Formula; Space group; System; Theory; Remark; Result
YGa3; P6_3/mmc; -; r2SCAN meta-GGA; -; computed bandgap energy 0.00 eV
AgCd2GaTe4; I-42m; -; HSE06+D3; -; computed bandgap energy 1.53 eV
Sc2Pd3Ga; P-3m1; -; r²SCAN, from the Fermi surface; -; mean plasma energy ħω_p 4.75 eV
TlSeS; C2; -; r²SCAN+rVV10; with spin-orbit coupling; decomposition energy (negative if stable) 59 meV/atom
Zr4Ru (110) surface; I4/m; -; r2SCAN meta-GGA; -; surface energy σ 1.61 J m⁻²
BaZnOTe; R3m; temperature: 300; r2SCAN meta-GGA; -; "largest principal value of the r2SCAN BTE lattice thermal conductivity tensor at 300 K 6.37 W/(m K); mean κ_lat at 300 K with no phonon–isotope scattering (r2SCAN phonon BTE) 5.26 W/(m K); Γ_4ph/Γ_total of heat-carrying phonons at 300 K (r2SCAN, BTE) 9.2 %; cutoff MFP giving half of the total lattice thermal conductivity at 300 K by the BTE with the r2SCAN meta-GGA 32.8 nm; a-axis lattice thermal conductivity at 300 K (r2SCAN, phonon BTE) 6.37 W/(m K); BTE-calculated b-direction phonon thermal conductivity κ_ph at 300 K in r2SCAN 6.37 W/(m K)"
Ti3Mo13; C2/m; -; r²SCAN+rVV10; -; formation enthalpy -0.13 eV/atom
Zr2CoNi; Fm-3m; -; r2SCAN meta-GGA; -; mean atomic volume 16.4 Å3/atom
Ag2W2O7; P-1; -; DD-RSH-CAM with spin-orbit coupling; -; computed DD-RSH-CAM E_g(min. direct) − E_g(fundamental) 0.11 eV
Ce6PaO12 (21-31) surface; R-3; -; r2SCAN meta-GGA; -; work function φ 2.52 eV
LiGdCl4; I4_1/a; -; r2SCAN meta-GGA; -; "shear modulus G 13 GPa; E 35 GPa"
LiYMgMoO6; P2_1; -; r2SCAN meta-GGA; without LO-TO splitting; top zone-centre optical mode 830 cm^-1
BiScTe2; R-3m; -; r²SCAN+rVV10; -; "volumetric mass density 6.45 g/cc; decomposition energy (negative if stable) 179 meV/atom; atomization energy per atom 3.72 eV/atom; N(E_F) 0.26 per eV per atom"
CuMgV2O7; Cc; temperature: 300; r²SCAN+U; -; "four-phonon contribution to the total scattering rate of heat-carrying phonons at 300 K (BTE, r2SCAN+U) 37.7 %; thermal-conductivity-weighted median phonon mean free path Λ_50 at 300 K (Boltzmann transport, r2SCAN with Hubbard U) 3.2 nm"
GdZnSi; P-6m2; -; r2SCAN meta-GGA; -; formation enthalpy -0.69 eV/atom
PdPtTe; P4/nmm; -; r²SCAN+rVV10; -; "transport spin polarisation P_t (negative for minority spin) 0.00 %; √⟨v_F²⟩ 4.61 10⁵ m/s; minimum plasma frequency over all directions 4.44 eV; ρλ product 12.0 10⁻¹⁶ Ω m²; ρ_0λ along the optimal transport axis 11.8 10⁻¹⁶ Ω m²; resistivity times electron mean free path along the axis where the product is largest 12.6 10⁻¹⁶ Ω m²"
CaRhAs2; Pnma; (310) surface; r²SCAN+rVV10; -; surface energy σ 0.99 J m⁻²
cubic BaMoO3; -; -; r2SCAN meta-GGA; -; "transparency bandwidth above the lowest plasmon energy 1.29 eV; CIE 1976 a,b chroma 72; L* value 75; a* -2; color coordinate b* 72; lowest of the three principal plasma energies 1.80 eV"
TiVSnC; P6_3mc; -; r²SCAN+rVV10; -; formation enthalpy -0.62 eV/atom
YMg2In3; Pmmm; -; r2SCAN meta-GGA; -; "site magnetic moment (max.) 0.29 μB; saturation magnetic polarisation J_s 0.04 T; Fermi-level spin polarization magnitude 5 %"
YNiAl4; Cmcm; -; r2SCAN meta-GGA; -; lowest principal value of ρ_e-ph at 300 K from the r2SCAN functional 12.21 micro-ohm cm
SrZnGa; P6_3/mmc; -; r2SCAN meta-GGA; -; "transport spin polarisation P_t (negative for minority spin) -24 %; minimum plasma frequency over all directions 4.33 eV; plasma frequency maximized over polarization directions 4.57 eV; ρλ product 15.3 10⁻¹⁶ Ω m²; ρ_0λ along the optimal transport axis 15.0 10⁻¹⁶ Ω m²; resistivity times electron mean free path along the axis where the product is largest 16.0 10⁻¹⁶ Ω m²"
CsBi3Se5; Pnma; -; HSE06 hybrid DFT; -; computed bandgap energy 1.49 eV
α-Tl2Te2O5; -; -; r²SCAN+rVV10; -; net magnetic moment μ 0.00 μB per atom